When the reaction C5H13O3Si* + H* → C5H14O3Si at a full inhibitor layer of trimethoxy(propyl)silane (bound by Si(nPr)(OMe)3 + H* → SiC5H13O2* + CH4O; 1.8 per nm²) on TiN(111) + 1 ML O (next-layer N sites) + 1/3 ML H (on O) (1.62 nm² supercell) is calculated with transition-state theory on r2SCAN+rVV10 (remark: this method missed its lab check on layers' densities and losses; with estimated vibrations), the log10 of net reaction events per site per second at 150 °C, disregarding competing reactions is -19.9, the log10 of net reaction events per site per second at 250 °C, disregarding competing reactions is -12.2, the log10 of net reaction events per site per second at 350 °C, disregarding competing reactions is -7.1 and the log10 of net reaction events per site per second at 450 °C, disregarding competing reactions is -3.4. When the reaction HfCl4 → HfCl4 (which only trades Cl with the surface, and is left with no bond to it) on Cl-terminated Si(100)-(2×1), one Cl per surface dimer atom (10 Pa gas pressure, 1.18 nm² cell) is calculated with transition-state theory on HSE06-D3(BJ)//r2SCAN+rVV10 (remark: r2SCAN+rVV10 missed its lab check on sticking probabilities; a product has no bond to the surface, and might desorb; the product can fall back, so it assumes a further step that takes 1 s), the log10 of net reaction events per site per second at 150 °C, disregarding competing reactions is -8.2, the log10 of net reaction events per site per second at 250 °C, disregarding competing reactions is -9.0, the log10 of net reaction events per site per second at 350 °C, disregarding competing reactions is -9.5 and the log10 of net reaction events per site per second at 450 °C, disregarding competing reactions is -9.8. When the reaction HfCp(NMe2)3 → Hf(C5H5)(NMe2)2* + NMe2* (HfCp(NMe2)3 = (cyclopentadienyl)tris(dimethylamido)hafnium) at a full inhibitor layer of benzaldehyde (bound by benzaldehyde → C7H5O* + ½ H2; 2.5 per nm²) on clean Ru(0001) (10 Pa gas pressure, 1.57 nm² cell) is calculated with transition-state theory on optB88-vdW//r2SCAN+rVV10 (remark: not checked against measurements; no saddle was found; the inhibitors move aside, over an unknown barrier; the product can fall back, so it assumes a further step that takes 1 s; the products lie above the transition state; with estimated vibrations), the log10 of net reaction events per site per second at 150 °C, disregarding competing reactions is -30.3, the log10 of net reaction events per site per second at 250 °C, disregarding competing reactions is -28.5 and the log10 of net reaction events per site per second at 350 °C, disregarding competing reactions is -27.2. When the reaction [C4H10N]* + MoCl5 → Cl* + [C4H10N]MoCl4 at a full inhibitor layer of butylamine (bound by BuNH2 → C4H10N* + ½ H2; 5.9 per nm²) on clean Mo(110) (10 Pa gas pressure, 1.54 nm² cell) is calculated with transition-state theory on rev-vdW-DF2//r2SCAN+rVV10 (remark: not checked against measurements; each molecule is taken to wait as the bound ion; from a constrained structure, not a true saddle; the adsorbed precursor is ionized, so this holds only at about one per cell; the top may be a constrained point on the way into the layer; with estimated vibrations), the log10 of net reaction events per site per second at 250 °C, disregarding competing reactions is -14.3, the log10 of net reaction events per site per second at 400 °C, disregarding competing reactions is -11.3 and the log10 of net reaction events per site per second at 550 °C, disregarding competing reactions is -9.3.